Computed values

crystal, system, method, remark, "E_seg (atomic layer 5 → adatom-bearing site in layer 1, negative = favorable) [eV]", E_seg from atomic layer 5 to a 3-fold surface-layer site (negative if favourable) [eV], fifth-to-third atomic layer segregation energy ΔE_seg (negative when energetically favored) [eV]
"AlN (0001) surface, 2×2, Al adatoms, otherwise adsorbate-free", "neutral Sc atom on Al's site, 1.00 nm² supercell", rev-vdW-DF2//r2SCAN+rVV10, r2SCAN+rVV10 missed its lab check, -0.43, -1.57, -0.06